| crystal | space group | system | expt. | method | result |
|---|---|---|---|---|---|
| Al<sub>2</sub>O<sub>5</sub>Si | Cmcm | - | Al2O5Si (andalusite, Pnnm): longitudinal speed of sound 9.573 km/s (single crystal, Reuss average of single-crystal stiffnesses, Brillouin scattering); Al2O5Si (sillimanite, Pnma): shear modulus 91.5 GPa (298 K, Voigt-Reuss-Hill average), Young's modulus 236 GPa (single crystal, isotropic average), Poisson's ratio 0.2705 (single crystal, isotropic average) | r2SCAN | hole mass (harmonic mean over directions) 2.047 m_e; shear modulus (Hill average) 128.7 GPa; Young's modulus (Hill average) 327.0 GPa; Poisson's ratio (Hill average) 0.270; longitudinal speed of sound in a polycrystal 10.57 km/s |
| carbon | C2/m | ε_[100] = +0.5%, uniaxial | unstrained C (diamond, Fd-3m): hole mass 0.75 m_e (Hall effective mass) | vdW-DF2 | hole mass (harmonic mean over directions) 0.567 m_e; energy relative to the unstrained cell 0.458 meV/atom; uniaxial stress, positive in tension 4.956 GPa |